Computed values

Calculations on Fe₂Co₃Pd₃ (P3m1) with hybrid DFT (HSE06) (remark: doubtful: it includes the strain energy of another functional's geometry) yield a formation energy of -0.2 eV/atom.
Calculations on InAlS₂ (Pnma) with DFT (LDA) yield a formation energy of -0.8 eV/atom.
Calculations on InGa₂N₃ (Pmn2₁) with DFT (LDA) (remark: doubtful: it includes the strain energy of another functional's geometry) yield a formation energy of -0.7 eV/atom.
With DFT (r2SCAN), we obtain for Sc₅Pd₄Al (P4/mmm) a formation energy of -0.8 eV/atom.
Calculations on Sn2Ge2S3Se5 (Pm) with r2SCAN+D3(BJ) yield a formation energy of -0.3 eV/atom.
With DFT (LDA), we obtain for Fe₆Al₂B (P6̄2m) (remark: doubtful: it includes the strain energy of another functional's geometry) a formation energy of -0.2 eV/atom.
Calculations on IrB₃ (P6̄m2) with SG4 yield a formation energy of 0.0 eV/atom.
With DFT (r2SCAN), we obtain for Ta₃VPd₄ (I4mm) a formation energy of -0.3 eV/atom.